Simulation summary

crystal	symmetry	theory	me* [m0]
MgMn3O(PO4)3	P2_1/m	r2SCAN+U	1.30